Computed values

Formula, System, Functional, Remark, Dissociation energy at 0 K [eV]
gas-phase dissociation InMe2(iPr)⁻ → InMe(iPr)⁻ + CH3, -, ωB97M-V//ωB97X-D3(BJ), not checked against measurements, 1.74
Cl loss from IrCl3(OH)⁺ to give IrCl2(OH)⁺ in the gas phase, -, ωB97M-V//ωB97X-D3(BJ), not checked against measurements, 2.08
the gas-phase dissociation Ti(vinyl)4⁻ → Ti(vinyl)3 + C2H3⁻, -, ωB97M-V//ωB97X-D3(BJ), not checked against measurements, 3.18
"anion dissociation (HfOBr⁻ → HfBr + O⁻, gas phase)", -, ωB97M-V//ωB97X-D3(BJ), not checked against measurements, 7.92
gas-phase dissociation SnMe2(tBu)⁺ → SnMe(tBu)⁺ + CH3, -, ωB97M-V//ωB97X-D3(BJ), not checked against measurements, 2.73
the gas-phase dissociation Rh(MeCp)(C4H6)⁺ → Rh(C4H6) + MeCp⁺, ligand: butadiene, ωB97M-V//ωB97X-D3(BJ), not checked against measurements; a ground state's spin is unsure, 5.56
gas-phase dissociation Co(allyl)(CO)3⁺ → Co(allyl)(CO)2 + CO⁺, -, ωB97M-V//ωB97X-D3(BJ), not checked against measurements; the double hybrid and the other functionals disagree, 8.33
gas-phase dissociation Ir(O2CH)2⁻ → Ir(O2CH)⁻ (rearranged) + O2CH, -, ωB97M-V//ωB97X-D3(BJ), not checked against measurements; a ground state's spin is unsure, 4.60
the gas-phase dissociation IrCp(C2Me2)(CO)⁺ → Ir(C2Me2)(CO)⁺ + Cp, C2Me2: 2-butyne, ωB97M-V//ωB97X-D3(BJ), not checked against measurements, 4.06
"anion dissociation (AsHF2⁻ → AsHF + F⁻, gas phase)", -, ωB97M-V//ωB97X-D3(BJ), not checked against measurements, 2.08
GeClI3⁺ → Cl⁺ + GeI3 in the gas phase, -, ωB97M-V//ωB97X-D3(BJ), not checked against measurements, 7.14
the gas-phase dissociation Rh(dmae)⁻ → Rh + dmae⁻, dmae: 2-dimethylaminoethoxo, ωB97M-V//ωB97X-D3(BJ), not checked against measurements; a ground state's spin is unsure; an atom's spin-orbit lowering may be too small, 2.00
gas-phase dissociation i-C4H10⁺ → iPr + CH3⁺, parent molecule: isobutane, ωB97M-V//ωB97X-D3(BJ), not checked against measurements, 3.19
gas-phase dissociation Ir(MeCp)(CO)2⁻ → Ir(CO)2 + MeCp⁻, -, ωB97M-V//ωB97X-D3(BJ), not checked against measurements, 2.46
"anion dissociation (HfO(OH)2⁻ → Hf(OH)2 + O⁻, gas phase)", -, ωB97M-V//ωB97X-D3(BJ), not checked against measurements, 6.58
the gas-phase dissociation WOF4(NHMe2)⁻ → WF4(NHMe2)⁻ (as loosely held pieces) + O, -, ωB97M-V//ωB97X-D3(BJ), not checked against measurements; a ground state's spin is unsure, 7.95
IrO2H2⁺ → O⁺ + Ir(O)H2 in the gas phase, -, ωB97M-V//ωB97X-D3(BJ), "not checked against measurements; unsure, as CCSD(T) disagrees", 8.94
the gas-phase dissociation TiCl2(NMe2)⁻ → TiCl(NMe2)⁻ + Cl, -, ωB97M-V//ωB97X-D3(BJ), not checked against measurements; a ground state's spin is unsure, 5.33
unimolecular decomposition SiHBr⁻ → Br + SiH⁻ in vacuum, -, ωB97M-V//ωB97X-D3(BJ), not checked against measurements, 3.82
dissociation of gaseous SiH2(NH2)⁻ into SiH2⁻ and NH2, -, ωB97M-V//ωB97X-D3(BJ), not checked against measurements, 3.41
gas-phase dissociation N2F2⁺ → NF⁺ + NF, parent molecule: difluorodiazene, ωB97M-V//ωB97X-D3(BJ), not checked against measurements, 3.52
TaF3(NH2)⁺ → F⁺ + TaF2(NH2) in the gas phase, -, ωB97M-V//ωB97X-D3(BJ), not checked against measurements, 16.36
gas-phase dissociation Ta(NMe2)3⁺ → Ta(NMe2)2 + NMe2⁺, -, ωB97M-V//ωB97X-D3(BJ), "not checked against measurements; a ground state's spin is unsure; the ion is taken intact, though it has a lower isomer", 7.51
gas-phase dissociation Hf(OiPr)⁺ → Hf + OiPr⁺ (rearranged), -, ωB97M-V//ωB97X-D3(BJ), not checked against measurements; an atom's spin-orbit lowering may be too small, 4.87
MnH(CO)2⁺ → H⁺ + Mn(CO)2 in the gas phase, -, ωB97M-V//ωB97X-D3(BJ), not checked against measurements, 9.57
gas-phase dissociation CF3OCH3⁻ (in loosely held pieces) → CF3 + OCH3⁻, parent molecule: methyl trifluoromethyl ether, ωB97M-V//ωB97X-D3(BJ), not checked against measurements, 3.47
the gas-phase dissociation SiH2(NMe2)⁺ → SiH2 + NMe2⁺, -, ωB97M-V//ωB97X-D3(BJ), "not checked against measurements; a ground state's spin is unsure; the ion is taken intact, though it has a lower isomer", 5.48
the gas-phase dissociation InMe2(OH2)⁻ (in loosely held pieces) → InMe2⁻ + H2O, -, ωB97M-V//ωB97X-D3(BJ), not checked against measurements, 0.41
O loss from CrOF2⁺ to give CrF2⁺ in the gas phase, -, ωB97M-V//ωB97X-D3(BJ), "not checked against measurements; unsure, as CCSD(T) disagrees", 2.97
gas-phase dissociation AlMe2(OEt)⁺ → AlMe2⁺ + OEt, -, ωB97M-V//ωB97X-D3(BJ), not checked against measurements; a structure keeps a stray imaginary mode, 2.02
"anion fragmentation (MnO(OH)2⁻ → MnO(OH) + OH⁻, gas phase)", -, ωB97M-V//ωB97X-D3(BJ), not checked against measurements; spin-contaminated, 3.78
"anion fragmentation (ZnCl(NC4H8)⁻ → ZnCl + NC4H8⁻, gas phase)", ligand: pyrrolidino, ωB97M-V//ωB97X-D3(BJ), not checked against measurements, 2.87